crystal  case  method  remark  result
gaseous Fe(acac)2  acac: acetylacetonato  PBE0-D3(BJ)  -  coordination bond length Fe-O, central atom to ligand 1.953 Å; IAO charge on the central Fe 1.40 e; Bader charge of the central Fe atom 1.51 e
gaseous FeO2⁻  sextet, anion of: iron dioxide  ωB97X-D3(BJ)  a ground state's spin is unsure  r(Fe-O) (center to ligand) 1.695 Å; O–Fe–O valence angle 157 deg
gaseous FeO⁺  sextet, cation of: iron monoxide  ωB97X-D3(BJ)  -  iron–oxygen distance 1.623 Å
gaseous Fe(OH)⁻  quintet, anion of: hydroxoiron  ωB97X-D3(BJ)  -  iron–oxygen distance 1.876 Å